Calculated properties

Crystal	Case	Method	Remark	Stable charge state at the VBM of amorphous ZrO2 [e]	q at EF = E_CBM of amorphous ZrO2 [e]
interstitial O atom in the vicinity of the a-ZrO2/a-Al2O3 interface	at a depth of 5.5 Å in amorphous Al2O3 from interface 1, bonded to 2 Al + 1 O for q = 0 and to 4 Al for q = -2	HSE06 hybrid DFT	one site in one model; shallow levels aren't counted; includes a wider rearrangement of the stack	0.00	-2
V_O + H near the interface of a-ZrO2 on a-SiO2	distance from interface 1 into the amorphous ZrO2: 0.3 Å	r2SCAN meta-GGA	one site in one model; shallow levels aren't counted; the passivant doesn't stay bonded at the defect; includes a wider rearrangement of the stack; its depth differs with its charge	3	-1